DFT-PBEsol run on FePtPdNi in Pmmm, -4.5% biaxial strain in (010), no Poisson relaxation finished: mean nearest-neighbour distance = 2.508 angstrom, minimum first-shell distance around Pt = 2.508 angstrom, maximum first-shell Pt–neighbour separation r_max = 2.625 angstrom
DFT-r2SCAN run on Na9Ga4 in Cmcm, -4.5% biaxial strain in (001), no Poisson relaxation finished: mean nearest-neighbour distance = 2.871 angstrom, minimum first-shell distance around Ga = 2.390 angstrom, maximum first-shell Ga–neighbour separation r_max = 2.488 angstrom
DFT-r2SCAN run on RuWO5 in Amm2, +2.25% biaxial strain in (010), no Poisson relaxation finished: mean nearest-neighbour distance = 1.905 angstrom, minimum first-shell distance around Ru = 1.912 angstrom, maximum first-shell Ru–neighbour separation r_max = 2.130 angstrom
DFT-PBE run on ordered CdS0.75Se0.25 in Cm, -4.5% biaxial strain in (001), no Poisson relaxation finished: mean nearest-neighbour distance = 2.507 angstrom, minimum first-shell distance around S = 2.490 angstrom, maximum first-shell S–neighbour separation r_max = 2.512 angstrom
DFT-PBEsol run on FeMnPtNi in Pmmm, +3% biaxial strain in (001), no Poisson relaxation finished: mean nearest-neighbour distance = 2.626 angstrom, minimum first-shell distance around Ni = 2.626 angstrom, maximum first-shell Ni–neighbour separation r_max = 2.659 angstrom
DFT-PBEsol run on AlTaC2 in P3m1, lattice parameters set to AlVC2 values finished: mean nearest-neighbour distance = 1.974 angstrom, mean first-shell distance ⟨R⟩ for the Ta site = 2.025 angstrom
DFT (LDA) run on Sr2TiMnO6 in P4/mmm, +1.5% [110]/[001] shear strain (remark: not the ground state) finished: mean nearest-neighbour distance = 2.035 angstrom, minimum first-shell distance around O = 1.844 angstrom, maximum first-shell O–neighbour separation r_max = 1.939 angstrom
DFT-PBE run on Mg6ZnSn in P4/mmm, lattice parameters set to Mg6HgSn values finished: mean nearest-neighbour distance = 3.108 angstrom, mean bond length between the Zn site and its 12 nearest neighbours = 3.111 angstrom
DFT-PBEsol run on ordered W0.5Mo0.5Te2, 2D form, isotropic in-plane strain of -2% finished: mean nearest-neighbour distance = 2.697 angstrom, vertical distance between the top and bottom atoms = 3.675 angstrom, minimum first-shell distance around Te = 2.696 angstrom, maximum first-shell Te–neighbour separation r_max = 2.702 angstrom
DFT-PBEsol run on WTaGeSi3 in P4mm, +4.5% [100]/[001] shear strain finished: mean nearest-neighbour distance = 2.620 angstrom, minimum first-shell distance around Ta = 2.628 angstrom, maximum first-shell Ta–neighbour separation r_max = 2.734 angstrom
DFT-PBE run on WMo2 in Fmmm, lattice parameters set to NbMo2 values finished: mean nearest-neighbour distance = 2.766 angstrom, mean bond length between the W site and its 8 nearest neighbours = 2.778 angstrom
DFT-PBE run on BaSrHf2O6 in P4/mmm, +1.6% biaxial strain in (001), no Poisson relaxation finished: mean nearest-neighbour distance = 2.267 angstrom, minimum first-shell distance around Hf = 2.057 angstrom, maximum first-shell Hf–neighbour separation r_max = 2.116 angstrom
DFT (LDA) run on In5AlPSb5 in Cm, +2% uniaxial strain along [100], other dimensions held finished: mean nearest-neighbour distance = 2.684 angstrom, minimum first-shell distance around P = 2.573 angstrom, maximum first-shell P–neighbour separation r_max = 2.639 angstrom
DFT-PBEsol run on GdAgGe in P-62m, +1.6% biaxial strain in (0001), no Poisson relaxation finished: mean nearest-neighbour distance = 2.832 angstrom, minimum first-shell distance around Ag = 2.748 angstrom, maximum first-shell Ag–neighbour separation r_max = 3.352 angstrom
DFT-PBEsol run on InGa4PSb4 in R3m, +3% biaxial strain in (10-10), no Poisson relaxation finished: mean nearest-neighbour distance = 2.641 angstrom, minimum first-shell distance around In = 2.587 angstrom, maximum first-shell In–neighbour separation r_max = 2.786 angstrom
DFT-PBE run on SrMg2CdH8 in P-3m1 finished: mean nearest-neighbour distance = 1.982 angstrom, mean bond length between the Cd site and its 6 nearest neighbours = 1.966 angstrom
DFT-r2SCAN run on kesterite Cu2ZnSnSe4 in I-4, -2.25% biaxial strain in (001), no Poisson relaxation finished: mean nearest-neighbour distance = 2.403 angstrom, minimum first-shell distance around Sn = 2.554 angstrom, maximum first-shell Sn–neighbour separation r_max = 2.554 angstrom
DFT-PBEsol run on Ba3ZrNb2O9 in P4/mmm, on the lattice of Ba3ZrTi2O9 finished: mean nearest-neighbour distance = 2.188 angstrom, mean bond length between the Nb site and its 6 nearest neighbours = 2.022 angstrom
DFT-PBEsol run on Y2InGaO6 in R3, lattice parameters set to Sc2InGaO6 values finished: mean nearest-neighbour distance = 1.992 angstrom, mean bond length between the Y site and its 6 nearest neighbours = 2.186 angstrom
DFT-PBEsol run on TaNi3Cu3Ga in Pmmm, under uniaxial strain of -2.4% in the [100] direction, other dimensions fixed finished: mean nearest-neighbour distance = 2.454 angstrom, minimum first-shell distance around Ga = 2.442 angstrom, maximum first-shell Ga–neighbour separation r_max = 2.632 angstrom
DFT-r2SCAN run on SrHfSi3O9 in P-6c2, lattice parameters set to BaHfSi3O9 values finished: mean nearest-neighbour distance = 1.738 angstrom, mean bond length between the Sr site and its 6 nearest neighbours = 2.731 angstrom
DFT-PBEsol run on ZrHf2TiSi4 in Pmm2, lattice parameters set to ZrNb2TiSi4 values finished: mean nearest-neighbour distance = 2.610 angstrom, mean first-shell distance ⟨R⟩ for the Hf site = 2.805 angstrom
DFT-PBE run on Mn2FeGe in Ama2, -4.5% uniaxial strain along [001], other dimensions held finished: mean nearest-neighbour distance = 2.412 angstrom, minimum first-shell distance around Mn = 2.374 angstrom, maximum first-shell Mn–neighbour separation r_max = 2.624 angstrom
DFT-PBEsol run on Cu2GaInSe4 in I-4, +2.4% biaxial strain in (001), no Poisson relaxation finished: mean nearest-neighbour distance = 2.459 angstrom, minimum first-shell distance around Ga = 2.480 angstrom, maximum first-shell Ga–neighbour separation r_max = 2.480 angstrom